{"formula": "rearranged form of fluorinated β-Ga2O3(010), with terminal F and bridging F", "case": "recoil ejection of O from the surface, kick 25° from the outward normal at a random open azimuth to the O atom with 3 O-Ga bonds to the surface, 1.75 Å below the highest atom, 1.37 nm² cell at 0 K, single trajectory after a 10.05 eV recoil", "xc": "r2SCAN molecular dynamics", "magnetic moment within the O's atomic spheres (at 5.84 fs) [μB]": 0.00, "magnetic moment within the O's atomic spheres (at 11.61 fs) [μB]": 0.00, "magnetic moment within the O's atomic spheres (at 19.47 fs) [μB]": 0.42, "magnetic moment within the O's atomic spheres (at 30.79 fs) [μB]": 1.29, "magnetic moment within the O's atomic spheres (at 42.23 fs) [μB]": 1.42, "magnetic moment within the O's atomic spheres (at 58.51 fs) [μB]": 1.52}